Calculated properties

crystal; system; theory; remark; result
3C-SiC crystal (F-43m) with 3.0×10²¹ titanium atoms per cubic centimeter incorporated on 6.25% of its silicon sites; non-SOC calculation, ordered array of neutral impurities, host at its undoped r2SCAN lattice constants; HSE06 on r2SCAN geometries; not checked against measurements; "mean energy of the lowest Ti d level in the conduction band (above the valence band edge) 3.30 eV; bottom of the lowest Ti d level in the conduction band (above the valence band edge) 3.22 eV; top of the lowest Ti d level in the conduction band (above the valence band edge) 3.36 eV; filling of the lowest Ti d level in the conduction band 0.0 %; share on Ti of the lowest Ti d level in the conduction band 37 %"
the gas-phase ligand exchange PtF6 + SiH3N(CH3)2 → Pt(N(CH3)2)F5 + SiH3F; -; ωB97X-D3(BJ); -; "Si-F distance (new bond in the second product) 1.61 Å; Si-F Mayer bond order (new bond in the second product) 1.06; Hirshfeld charge on the Si in the second product 0.43 e"